Calculated properties

Calculations on a trigonal Pb₃SeTe₂(101̄0) slab in P3̄m1, no. 164 (film 7.9 angstroms in thickness) with LDA yield an EA of 4.39 eV.
Calculations on a monoclinic ordered Ga₀.₂Al₀.₈As(010) slab in Cm, no. 8 (film 6.0 angstroms in thickness) with PBEsol yield an EA of 5.10 eV.
Calculations on the (110) surface of SnSi2 in Imma (3.9 Å film, hydrogen-capped) with PBE yield an EA of 2.77 eV.
With HSEsol, we obtain for a chalcopyrite CdGeAs₂(110) slab (film 8.4 angstroms in thickness) an EA of 4.23 eV.
Calculations on a cubic Na₂PtH₆(110) slab in Fm3̄m, no. 225 (film 5.1 angstroms in thickness) with LDA yield an EA of 2.27 eV.
Calculations on the As_B (q = 0) defect in a sheet of BAs (32-atom simulation cell) with RPBE+D3 (remark: doubtful) yield an EA of 3.92 eV.
Calculations on a neutral Sn vacancy in a sheet of SnSe2 (under +0.5% of biaxial strain in its plane, 36-atom cell) with PBEsol yield an EA of 5.34 eV.
With SCAN, we obtain for a (112̄0) slab of LaLuO₃ (thickness ≈ 8 Å, indices referred to the ordered cell, Al substituted for the outermost La) an EA of 2.87 eV.